r2SCAN+rVV10 run on BaBr2·2H2O in #129 finished: stabilisation energy of the self-trapped hole relative to the delocalised hole = 0.68 eV, energy of the self-trapped hole level above the valence band maximum = 2.01 eV
ΔSCF with r2SCAN (spin-purified singlet) run on hBN:C,O [C_B at (0,0), (1,1) + C_N at (-1,-1), (0,0), (1,1) + O_N at (-1,0), strain (+0.8%, +0.8%)] finished: no-phonon line energy = 2.636 eV
DFT (r2SCAN) run on Ti2Pb2O(0001) surface in #164 finished: surface energy σ = 0.08 J/m²
DFT (r2SCAN) run on barium zincate in #152 finished: mass density = 5.80 g/cm^3, E_hull (compound itself excluded from the hull) = -11 meV per atom, E_coh per atom = 4.56 eV/atom
DD-RSH-CAM run on CdAlCl4 in #2 finished: bandgap calculated with the DD-RSH-CAM functional = 5.26 eV
r2SCAN+rVV10 run on silica in #12 finished: mass density = 1.90 g/cm^3, E_hull (compound itself excluded from the hull) = 46 meV per atom, E_coh per atom = 6.51 eV/atom; vs measured: SiO2 (amorphous, fused quartz glass): density = 2.2 g/cm³ (293 K); SiO2 (phase not stated): cohesive energy = 1857 kJ/mol (atomisation enthalpy)
DFT (PBE) run on LaRh3B2 in P6/mmm finished: mass density = 9.41 g/cm^3, E_coh per atom = 6.32 eV/atom, total density of states (TDOS) at E_F = 0.52 per eV per atom
DFT (r2SCAN) run on chalcopyrite NaPN2 finished: ΔH_f = -0.80 eV/atom
r2SCAN+rVV10 run on Ba3Ir4Sb4 in I-43m, (321) surface finished: surface energy σ = 0.77 J/m²
r2SCAN+rVV10 run on RaSeS(001) surface in #12 finished: surface energy σ = 0.21 J/m²
DFT (r2SCAN) run on LaCuS2 in #14 finished: mass density = 5.33 g/cm^3, E_coh per atom = 5.13 eV/atom; vs measured: density = 5.29 g/cm³ (monoclinic, single crystal, directly measured density)
hybrid DFT (HSE06) run on Li3SrAlS4 in P21/m finished: calculated lowest direct bandgap = 4.35 eV
DFT (r2SCAN) run on Ti3Pt5(011) surface in #72 finished: surface energy σ = 2.02 J/m²
DFT (r2SCAN) run on LuY2Pt in #33, H_i defect finished: E_bind (single H interstitial) = 1.01 eV, partial atomic volume of a single added H atom = 2.7 Å3, change in total cell magnetisation on addition of one hydrogen atom = -0.97 Bohr magnetons
DFT (PBE) run on LaPt3(221) surface in #221, alternate slab termination finished: surface energy σ = 1.28 J/m²
Our DFT code (PBEsol) run on ZrO2: monoclinic ZrO2 with 1 N and 3 H added, and 2 O removed, in charge state +2, structure 2f5448 finished: energy relative to the starting structure = -0.62 eV
DFT (r2SCAN) run on Cu7Ga in #225 finished: magnetic moment = 0.00 Bohr magnetons per atom
DFT (r2SCAN) run on potassium metavanadate in #57 finished: mass density = 2.93 g/cm^3, E_hull (compound itself excluded from the hull) = -19 meV per atom, E_coh per atom = 5.34 eV/atom; vs measured: density = 2.848 g/cm³ (orthorhombic, calculated from measured cell, X-ray density)
PBEsol barriers and modes in the five-frequency model run on Sb dissolved in Ir at 800 °C finished: base-10 logarithm of the solute diffusivity D in cm²/s = -21.78
Our DFT code (PBEsol) run on Si: the Si(001) surface with 2 As, 1 P and 1 H added, structure 63856a finished: energy relative to the starting structure = 0.09 eV
VASP (r2SCAN) run on GaAs with 1×10¹³ cm⁻³ Ge at +0.26% strain finished: impurity ionization energy = 28.8 meV, RMS radius = 3.51 nm, freeze-out temperature T_f = 36.4 K
Our DFT code (PBE) run on −1% strained Rh3Sn/Rh(111) surface at 100 Pa and 90 °C finished: lowest second-layer exchange energy = 0.89 eV, forward activation energy of the OH + H step = 0.72 eV, log₁₀(t_clean/s) = -0.76
r2SCAN+rVV10 run on CuAlSeS in #24 finished: ΔH_f = -0.84 eV/atom
optB86b-vdW run on Pm2SnI2 in #166 finished: V/N = 36.4 A^3/atom